Simulation summary

crystal, space group, system, functional, result
orthorhombic CuO2F, "C2221, no. 20", at 300 K, r2SCAN+rVV10, median heat-carrier speed in the least thermally conductive direction 1.6 km s⁻¹; median lifetime of phonons carrying heat along the worst-conducting direction 7.4 ps
orthorhombic InYBa2Te5, "Cmc21, no. 36", at 300 K, r2SCAN+rVV10, median velocity of phonons carrying heat along the best-conducting direction 1.2 km s⁻¹; median heat-carrier lifetime in the most thermally conductive direction 12 ps